Computed values

Q: What does r²SCAN+rVV10 with HSE06 band edges give for Be(0001) in contact with K-terminated KMgF3(001) (cubic perovskite type)?
A: The electron injection barrier is 6.32 eV.